DFT results

A neutral Se vacancy (V_Se) (site 2 of 2) in rhombohedral Cr4SnSe8 (space group #166) (26-atom cell) was studied in LDA, where its total magnetization of the cell equals 22.16 μ_B and its largest local magnetic moment (spin contribution) equals 3.379 μ_B. Bi on the S site (Bi_S) (site 2 of 3) in trigonal Pb6S5Te (space group #164) (1 in 15) was studied in r2SCAN (remark: doubtful: the moment doesn't fit the electron count, so bands are partly filled on this k-mesh), where its total magnetization of the cell equals 0.778 μ_B and its largest local magnetic moment (spin contribution) equals 0.154 μ_B. Co on the Ge site (Co_Ge) in stannite Cu2ZnGeS4 (1 in 4) was studied in r²SCAN+rVV10 (remark: doubtful: the moment doesn't fit the electron count, so bands are partly filled on this k-mesh), where its total magnetization of the cell equals 2.111 μ_B and its largest local magnetic moment (spin contribution) equals 2.115 μ_B. A neutral interstitial Li atom (Li_i) in trigonal KBaVF6 (space group #156) (27-atom cell) was studied in PBEsol, where its total magnetization of the cell equals 7 μ_B and its largest local magnetic moment (spin contribution) equals 1.860 μ_B. A neutral K vacancy (V_K) in elpasolite-type K2LiFeF6 (30-atom cell) was studied in r²SCAN+rVV10, where its total magnetization of the cell equals 14 μ_B and its largest local magnetic moment (spin contribution) equals 4.113 μ_B. Within BLYP+D3(BJ), Ge on the N site (Ge_N) (next to 1 C) in orthorhombic CuC2N3 (space group #63) (1 in 24) is found to have a total magnetization of the cell of 1 μ_B and a largest local magnetic moment (spin contribution) of 0.309 μ_B. Within r2SCAN, Cd on the Mn site (Cd_Mn) (next to 4 Co and 4 Mn) in cubic Mn2CoAl (space group #216) (1 in 16) (remark: doubtful: the run may have ended in a false, metastable or unconverged electronic or spin state) is found to have a total magnetization of the cell of 59 μ_B and a largest local magnetic moment (spin contribution) of 3.616 μ_B. A neutral As vacancy (V_As) (8-fold site) in orthorhombic Sr2CdAs2 (space group #36) (30-atom cell) was studied in PBEsol+D3(BJ) (remark: doubtful: a missing or small moment may come from starting with too little spin, or none), where its total magnetization of the cell equals 0.000 μ_B and its largest local magnetic moment (spin contribution) equals 0.000 μ_B. Mn substituting for Y in Y3ScO6 (space group R-3) (8.33% Mn) was studied in MS0, where its total magnetization of the cell equals 4 μ_B and its largest local magnetic moment (spin contribution) equals 3.701 μ_B. P substituting for S in Mo2SSe2Te (space group P-6m2) (25% P) was studied in mTASK (remark: doubtful: the moment doesn't fit the electron count, so bands are partly filled on this k-mesh), where its total magnetization of the cell equals 0.679 μ_B and its largest local magnetic moment (spin contribution) equals 0.189 μ_B. A neutral C vacancy (V_C) in rhombohedral YC3O6H3 (space group #160) (26-atom cell) was studied in PBEsol, where its total magnetization of the cell equals 2 μ_B and its largest local magnetic moment (spin contribution) equals 1.127 μ_B. Lu substituting for Zr in ZrS3 (space group P21/m) (1 in 8) was studied in vdW-DF-cx (remark: doubtful), where its total magnetization of the cell equals 0.293 μ_B and its largest local magnetic moment (spin contribution) equals 0.041 μ_B. A neutral Zn vacancy (V_Zn) in orthorhombic Mg3Cd3Zn2O8 (space group #38) (32-atom cell) was studied in LC-ωPBE, where its total magnetization of the cell equals 2 μ_B. Within PBEsol, triclinic FeGe5N6O3 (space group #1) (middle pair) is found to have a total magnetization of the cell of 8 μ_B, a largest local magnetic moment (spin contribution) of 2.803 μ_B and a binding energy E_b of the defect pair (negative for attraction) of -0.026 eV. Cl substituting for O (site 5 of 7) in SrV2P4O14 (space group P-1) (1 in 28) was studied in PBEsol (remark: doubtful: two programs disagree under PBEsol), where its total magnetization of the cell equals 9 μ_B. Within r2SCAN, La substituting for Zr (4-fold site) in Zr3GeO8 (space group I-42m) (1 in 6) is found to have a total magnetization of the cell of 1 μ_B and a largest local magnetic moment (spin contribution) of 0.120 μ_B.